First-principles data

At the r²SCAN+D3(BJ) level, C<sub>9</sub>H<sub>5</sub>N [P-1] (-1.5% biaxial strain parallel to (010)) (remark: doubtful) shows a harmonic average of the effective mass of holes over crystal directions of 3.327 m₀.